{"formula": "SrGa2Se4", "sg": "Cccm", "xc": "a photodiode's simulation (drift-diffusion, with HSE06's gap and AMSET on r2SCAN's bands)", "photodiode bandwidth [GHz]": 7.28, "bandwidth-efficiency product [GHz]": 7.28, "saturation current density [A/cm²]": 571.6, "quantum efficiency at 213 nm [%]": 100}
{"formula": "Ca4Ta2O9", "sg": "P-3c1, trigonal", "xc": "hybrid DFT (HSE06)", "static dielectric constant": 12.6, "experimental value": "Ca4Ta2O9 (phase not stated): static permittivity 22 (ceramic, at microwave frequency)"}
{"formula": "K3BiO3", "sg": "P213, cubic", "xc": "hybrid DFT (HSE06)", "theoretical band gap [eV]": 4.54}
{"formula": "YIr2B2C", "sg": "I4/mmm, tetragonal", "case": "(114) surface plane", "xc": "DFT (r2SCAN)", "surface energy [J/m²]": 1.93}
{"formula": "TiW7", "sg": "P4/mmm, tetragonal", "xc": "Meep, on r2SCAN", "wire-grid extinction ratio at 365 nm [dB]": 38.2, "wire-grid transmittance at 365 nm [%]": 64}
{"formula": "Ti2VO5", "sg": "C2/c, monoclinic", "xc": "r2SCAN+U", "lowest optical vibration [cm⁻¹]": 154}
{"formula": "LaRhCu", "sg": "Imma, orthorhombic", "xc": "Meep, on r2SCAN", "wire-grid extinction ratio at 365 nm [dB]": 33.4, "wire-grid transmittance at 365 nm [%]": 66}
{"formula": "W2As3", "sg": "C2/m, monoclinic", "xc": "DFT (r2SCAN)", "bulk modulus [GPa]": 144}
{"formula": "Sr4Te3", "sg": "R-3m, rhombohedral", "xc": "rev-vdW-DF2", "volume [Å³ per atom]": 40.3}
{"formula": "In2SbP", "sg": "I-42d", "xc": "AMSET without the carriers' screening of phonons (r2SCAN's bands fitted to HSE06's, with spin-orbit coupling)", "Seebeck coefficient with 10¹⁹ electrons per cm³ at 900 K by AMSET [μV/K]": -112, "rate at which polar phonons scatter electrons in the pure crystal at 900 K [per ps]": 21.2}
{"formula": "C2H5N3S2", "sg": "P21/c, monoclinic", "xc": "r2SCAN+rVV10", "bulk modulus [GPa]": 13}
{"formula": "ordered Hf0.5Ti0.5N", "sg": "R-3m, rhombohedral", "xc": "DFT (r2SCAN)", "net magnetic moment [μB per atom]": 0.00}
{"formula": "Mg3Al2Se6", "sg": "R-3m, rhombohedral", "xc": "DD-r2SCANH with spin-orbit coupling", "theoretical band gap [eV]": 2.71}
{"formula": "Heusler Co2MnSi", "sg": "Fm-3m, cubic", "xc": "DFT (r2SCAN)", "density [g/cm³]": 7.66, "energy above competing phases [meV/atom]": -122, "cohesive energy [eV/atom]": 4.83, "states at Fermi level [per eV per atom]": 0.28}
{"formula": "1T-HfTe2", "sg": "P-3m1, trigonal", "xc": "r2SCAN+D4", "theoretical band gap of a free layer [eV]": 0.00}
{"formula": "orthorhombic LaRhO3", "xc": "DD-r2SCANH with spin-orbit coupling", "theoretical band gap [eV]": 1.74, "experimental value": "band gap 1.35 eV"}